Simulation summary

amorphous GaZnO_x (Ga/Zn = 5/1), Ga atom (bonded to 6 O; to 5 O without the defect; 3.96 Å from the defect) at interstitial H (charge -1; as H on metal; nearest metals Ga at 1.6 Å, Ga at 2.3 Å, Ga at 2.6 Å, Ga at 3.0 Å and Ga at 3.2 Å) by r²SCAN (remark: not checked against measurements; a learned potential made the glass; usually not the lowest form at this charge; without the cell's charged background, about 0.2 eV higher per unit of positive charge; with the core hole its sign may differ) => initial-state Ga 1s binding-energy shift (relative to its element's mean in the defect-free film) -0.18 eV, initial-state Ga 1s binding-energy shift (relative to the same atom without the defect) -0.42 eV